Simulation summary

Ba2Sr2Pd in P4/mmm, #123
functional: r2SCAN meta-GGA
shortest Sr–Pd distance: 3.10 angstrom
shortest Ba–Pd distance: 3.18 angstrom
shortest Ba–Sr distance: 4.44 angstrom

Y2Nb4Al3C3 in C2/c, #15
functional: r2SCAN meta-GGA
shortest Nb–C distance: 2.16 angstrom
shortest Y–C distance: 2.50 angstrom
smallest aluminum–aluminum separation d_min: 2.81 angstrom